Calculated properties

Q: What does r2SCAN+U give for zircon-type YCrO4?
A: The net magnetization is 0.17 μ_B/atom.

Task: estimate the r²SCAN result for Nb4VN6 (No. 162).
Answer: E_form -1.25 eV per atom

Q: What does r²SCAN give for YCo5 (No. 74)?
A: The magnetization μ_0M (r2SCAN) is 1.10 T, the anisotropy field μ0H_A (self-consistent r2SCAN) is 7.1 T, the upper bound on (BH)_max from self-consistent r2SCAN is 243 kJ/m³ and the κ (magnetic hardness, r2SCAN, self-consistent) is 1.79.

Q: What does r2SCAN+rVV10 give for CuSc2O3(TeO3) (No. 29)?
A: The maximum local magnetic moment is 0.63 μ_B, the magnetization is 0.00 T and the energy change from FM to the most stable non-FM ordering is -6 meV per magnetic atom.

Q: What does r2SCAN+rVV10 give for Rb3S2F (No. 167)?
A: The E_form is -1.70 eV per atom.

Q: What does r²SCAN give for Nb5N4 (I4/mmm)?
A: The E_form is -1.10 eV per atom.

Q: What does r²SCAN give for the (121) surface of VAu4 (I4/m)?
A: The workfunction is 4.81 eV.

Task: estimate the r2SCAN+rVV10 result for Zr2WSe7 (P21/m).
Answer: theoretical direct gap Eg^dir 0.56 eV

Q: What does r²SCAN give for RbBF4 (No. 62)?
A: The E_form is -3.25 eV per atom.
As measured, it has a formation enthalpy of -1880 kJ/mol.

Q: What does r²SCAN give for Ag2ScRuO5 (No. 8)?
A: The V/N is 13.3 Å3/atom.

Q: What does r2SCAN+rVV10 give for MgNb2N4 (No. 46)?
A: The net magnetization is 0.00 μ_B/atom.

Task: estimate the r2SCAN+rVV10 result for ullmannite-type IrSbSe.
Answer: bulk modulus B 148 GPa